[DFT (PBEsol)] wurtzite MgSe(112̄0) slab, 6.3 Å thick film: E_vac − E_CBM = 3.31 eV
[HSE06 hybrid DFT] In2TeSe (space group P63mc), sheet, 1 layer (remark: doubtful): E_vac − E_CBM = 3.88 eV
[DFT (PBE)] MgTa2O6 (space group P42/mnm), (001) surface, 13.8 Å film: E_vac − E_CBM = 4.77 eV
[r2SCAN meta-GGA] BiSbTe3 (space group R3m), sheet, 3 layers (remark: doubtful): E_vac − E_CBM = 4.24 eV
[PBE+D3(BJ)] GaTeCl (space group Pnnm), sheet, 2 layers: E_vac − E_CBM = 4.31 eV
[r2SCAN meta-GGA] ordered PbSe₀.₅S₀.₅, two-dimensional (2D) nanosheet: E_vac − E_CBM = 2.77 eV
[HSE06@PBE] ordered Sn₀.₅Ge₀.₅Se, two-dimensional (2D) nanosheet: E_vac − E_CBM = 3.10 eV
[AM05] BaSnS2 (space group P21/c), (010) surface, 17.8 Å film: E_vac − E_CBM = 1.53 eV
[DFT (PBEsol)] Ge7C (space group P3m1), (11-20) surface, 7.6 Å film: E_vac − E_CBM = 4.40 eV
[DFT (PBEsol)] ordered CdSe₀.₅Te₀.₅(112̄0) slab (space group P3m1, no. 156), 8.9 Å thick film: E_vac − E_CBM = 4.07 eV
[DFT (PBEsol)] ordered Hf₀.₅Ti₀.₅O₂(110) slab (space group C2/m, no. 12), 3.6 Å thick film: E_vac − E_CBM = 3.85 eV
[PBE+D3(BJ)] ordered Sb₂Se₁.₅Te₁.₅ (space group Cm, no. 8), two-dimensional (2D) nanosheet, number of layers: 2 (remark: doubtful): E_vac − E_CBM = 4.85 eV
[PW91] InGaPAs(112̄0) slab (space group P3m1, no. 156), 6.1 Å thick film: E_vac − E_CBM = 4.29 eV
[PBE+D3(BJ)] Pt5S2Se8 (space group C2/m), sheet, 1 layer: E_vac − E_CBM = 4.33 eV
[HSE06@PBE] wurtzite-derived ZnSiN₂(100) slab, 13.1 Å thick film: E_vac − E_CBM = 3.03 eV
[DFT (PBEsol)] Sn2SSe (space group Pmn21), (100) surface, 8.2 Å film: E_vac − E_CBM = 4.15 eV
[DFT (PBE)] Cd₃SSe₂(110) slab (space group Cmc2₁, no. 36), 12.7 Å thick film: E_vac − E_CBM = 4.51 eV
[DFT-LDA] ZnAsS(010) slab (space group Pnma, no. 62), 3.7 Å thick film: E_vac − E_CBM = 4.22 eV
[HSE06 hybrid DFT] CrCl3, sheet: E_vac − E_CBM = 4.35 eV
[DFT-LDA] HfVSi₄(010) slab (space group Amm2, no. 38), 7.1 Å thick film: E_vac − E_CBM = 4.75 eV
[DFT (PBE)] ilmenite-type NaNbO₃(101̄1) slab, 17.7 Å thick film: E_vac − E_CBM = 2.39 eV
[DFT (PBE)] Cu₃In₂AlO₆(010) slab (space group C2/m, no. 12), 4.8 Å thick film: E_vac − E_CBM = 4.02 eV
[r2SCAN meta-GGA] SnSb₂Te₄, two-dimensional (2D) nanosheet: E_vac − E_CBM = 4.05 eV
[SCAN] ordered GeS₀.₅Se₀.₅ (space group P2₁/m, no. 11), two-dimensional (2D) nanosheet, number of layers: 2: E_vac − E_CBM = 3.49 eV